According to r²SCAN+rVV10, one Kr atom in amorphous ZrO2 (at one cell's lowest site, centred 2.26 Å from the nearest atom of the undisturbed glass, closest contact Kr to O 2.53 Å, at rest) (remark: a learned potential made the glass; bonds of the glass change) has a net Bader charge of the krypton atom of 0.01 e, a maximum host-atom displacement of 0.49 Å and an E_strain (glass) of 0.60 eV.

According to r²SCAN+rVV10, one Kr atom in Si46N32C26H28 model of a-SiCN:H at 21 at% H (static structure, most stable location in one simulation box, center-to-nearest-atom distance in undisturbed glass: 2.54 Å, shortest contact: Kr···H 2.60 Å) (remark: the glass is a bond-switching model) has a net Bader charge of the krypton atom of 0.00 e, a maximum host-atom displacement of 0.07 Å and an E_strain (glass) of 0.01 eV.